Simulation summary

At the transition-state theory on HSE06-D3(BJ)//r2SCAN+rVV10 with a ωB97M-V cluster correction level, the reaction SiHCl3(g) → SiHCl2* + Cl* (dissociative adsorption; SiHCl2 goes to the Ge atom and Cl to the Si atom) at the two atoms of one dimer (bare Si and bare Ge) on otherwise H-covered Si0.5Ge0.5(001)-2×1, strained to the lattice of Si (−2.0%) (2.36 nm² cell) (remark: r2SCAN+rVV10 missed its lab check on barriers; a barrierless path may exist; one random arrangement of the alloy) shows a log10 of the rate constant of crossing the barrier in s⁻¹ (from the adsorbed state, 800 °C) of 9.9 and a log10 of the rate constant of crossing the barrier in s⁻¹ (from the adsorbed state, 1000 °C) of 10.2.
At the transition-state theory on rev-vdW-DF2//r2SCAN+rVV10 level, the reaction O-AlMe2* + O3 → O-AlMe(CH2-OOOH)* (oxidant's insertion; following O-H* + AlMe3 → O-AlMe2* + CH4; the grafted Al is bonded to one O and one OH of the surface) on hydroxylated α-cristobalite SiO2(101) with 4.9 single silanols per nm² (A = 1.63 nm² per surface cell) (remark: not checked against measurements; a lower path may exist; one determinant describes ozone poorly) shows a log10 of the rate constant of crossing the barrier in s⁻¹ (from the adsorbed state, 300 °C) of 5.3 and a log10 of the rate constant of crossing the barrier in s⁻¹ (from the adsorbed state, 400 °C) of 6.3.
According to transition-state theory on RPBE//r2SCAN+rVV10, the reaction PH2* → PH* + H* (decomposition of an adsorbed fragment; the group's H moves to a surface Si atom that is two bonds from its site, and its P atom bonds to a surface Si atom that is two bonds from its site) at the two atoms of one dimer (Si-PH2 and Si-H) on otherwise bare Si(001)-(2×1) strained −1.5% in plane (A = 2.29 nm² per surface cell) (remark: r2SCAN+rVV10 missed its lab check on barriers; a bare dimer is flat rather than buckled in some state) has a log10 of the rate constant of crossing the barrier in s⁻¹ (400 °C) of 5.6, a log10 of the rate constant of crossing the barrier in s⁻¹ (600 °C) of 7.2, a log10 of the rate constant of crossing the barrier in s⁻¹ (800 °C) of 8.3 and a log10 of the rate constant of crossing the barrier in s⁻¹ (1000 °C) of 9.0.
According to transition-state theory on r2SCAN+rVV10, the reaction N-H* + SiH2I2 → N-SiHI2* + H2 (first ligand exchange) on β-Si3N4(0001) functionalized with 6.0 NH2 and 6.0 NH per square nanometer (in-plane supercell area of 1.50 nm²) (remark: this method missed its lab check on barriers) has a log10 of the rate constant of crossing the barrier in s⁻¹ (from the adsorbed state, 300 °C) of 1.3 and a log10 of the rate constant of crossing the barrier in s⁻¹ (from the adsorbed state, 400 °C) of 3.0.
At the transition-state theory on r2SCAN+rVV10 level, the etch step *WOF2 + *F → WOF3(g) (the W is an adatom, and takes F from the terrace) on W(110) with 3.5 F per nm² on its terrace (1.13 nm² cell) (remark: not checked against measurements; a higher saddle may lie on the way; the products lie above the transition state) shows a log10 of the rate constant of crossing the barrier in s⁻¹ (25 °C) of -1.8, a log10 of the rate constant of crossing the barrier in s⁻¹ (250 °C) of 4.5 and a log10 of the rate constant of crossing the barrier in s⁻¹ (600 °C) of 7.9.
According to transition-state theory on r2SCAN+rVV10, the reaction O-H* + GaMe3 → O-GaMe2* + CH4 (first ligand exchange) on hydroxylated β-Ga2O3(010), with 5.8 terminal OH and 5.8 bridging OH per nm² (1.37 nm² cell) (remark: this method missed its lab check on barriers) has a log10 of the rate constant of crossing the barrier in s⁻¹ (from the adsorbed state, 400 °C) of 8.1.
At the transition-state theory on rev-vdW-DF2//r2SCAN+rVV10 level, the reaction H* + H* → H2(g) (recombinative desorption) at neighbouring atoms of two dimers in one row (Ge-H and Ge-H) on H-terminated Ge(001)-(2×1) with a single C atom as the dimer partner of the first atom (A = 2.56 nm² per surface cell) (remark: r2SCAN+rVV10 missed its lab check on barriers) shows a log10 of the rate constant of crossing the barrier in s⁻¹ (300 °C) of 1.8, a log10 of the rate constant of crossing the barrier in s⁻¹ (400 °C) of 3.5 and a log10 of the rate constant of crossing the barrier in s⁻¹ (500 °C) of 4.8.
According to transition-state theory on RPBE//r2SCAN+rVV10, the reaction F* + H* → HF(g) (recombinative desorption) at an atom of a step's edge and the lower terrace's nearest (C-F and Si-H) on 4H-SiC(0001) with bilayer-height steps and H termination away from the reaction site (A = 2.62 nm² per surface cell) (remark: r2SCAN+rVV10 missed its lab check on barriers) has a log10 of the rate constant of crossing the barrier in s⁻¹ (1100 °C) of 5.6, a log10 of the rate constant of crossing the barrier in s⁻¹ (1350 °C) of 6.9 and a log10 of the rate constant of crossing the barrier in s⁻¹ (1600 °C) of 7.9.
According to transition-state theory on HSE06-D3(BJ)//r2SCAN+rVV10, the reaction GeH4(g) → GeH3* + H* (dissociative adsorption; GeH3 goes to the Ga atom and H to the Si atom) at the two atoms of one dimer (bare Si and bare Ga) on clean Si(001) 2×1 (A = 2.36 nm² per surface cell) (remark: r2SCAN+rVV10 missed its lab check on barriers) has a log10 of the rate constant of crossing the barrier in s⁻¹ (from the adsorbed state, 800 °C) of 10.3 and a log10 of the rate constant of crossing the barrier in s⁻¹ (from the adsorbed state, 1000 °C) of 10.8.
According to transition-state theory on rev-vdW-DF2//r2SCAN+rVV10, the reaction O-H* + O-InMe2* → (O)2InMe* + CH4 (later ligand exchange; following O-H* + InMe3 → O-InMe2* + CH4; the grafted In is bonded to one O and one OH of the surface) on hydroxylated α-Al2O3(0001) surface (15.3 bridging OH nm⁻²) (A = 1.37 nm² per surface cell) (remark: r2SCAN+rVV10 missed its lab check on barriers) has a log10 of the rate constant of crossing the barrier in s⁻¹ (100 °C) of 1.5, a log10 of the rate constant of crossing the barrier in s⁻¹ (200 °C) of 3.9, a log10 of the rate constant of crossing the barrier in s⁻¹ (300 °C) of 5.5 and a log10 of the rate constant of crossing the barrier in s⁻¹ (400 °C) of 6.6.